First-principles data

| Formula | Symmetry | Functional | Remark | Hole mass (harmonic mean over directions) [m_e] |
|---|---|---|---|---|
| cadmium pyroniobate | C2/m | r2SCAN meta-GGA | doubtful | 1.913 |
| Mg2YSbO6 | R3 | GGA-PBEsol | doubtful | 3.287 |
| Fr2NiH4 | I4/mmm | HSE06 hybrid DFT | doubtful | 8.021 |
| tin disulfide | Fd-3m | MN15-L | - | 0.928 |